First-principles data

HfSiO4 (I41/amd, no. 141), Ti replacing Hf paired with antisite Si on the Hf sublattice, charge-state-specific ground-state geometry by DFT-HSE06 (remark: the supercell may bias an open shell's anisotropy; not checked against measurements) -> thermodynamic transition level ε(0/-1) relative to the valence band maximum at a hydrostatic volumetric strain of +1.5% 3.514 eV, thermodynamic transition level ε(0/-1) relative to the valence band maximum under +2% biaxial strain in the (001) plane 3.469 eV, ε(0/-1) − E_VBM for the lowest-energy orientation under [100] uniaxial stress at -1% strain 3.645 eV, ε(0/-1) − E_VBM for the lowest-energy orientation under [100] uniaxial stress at +1% strain 3.557 eV